According to PBE+D3(BJ), c-AsB (under biaxial strain of -1.5% in the (001) plane) has a theoretical E_g of 1.04 eV. In the lab, unstrained AsB (zincblende, F-43m) shows a band gap of 1.82 eV.
At the r2SCAN meta-GGA level, B2 ScCu (Pm-3m) shows a Θ_D (elastic) of 367.6 K.
At the revPBE+SOC level, Al₅RhTa₂ (P4/mmm, tetragonal) (at the lattice parameters of W₂RhAl₅) shows a D(E) averaged from about 0.2 eV below to about 0.2 eV above E_F of 0.522 states/eV per atom.
According to r2SCAN meta-GGA, LiPt₂ (Fd-3m, cubic) has a λ_e-ph of 0.406 and an electron mean free path at 300 K of 8.695 nm.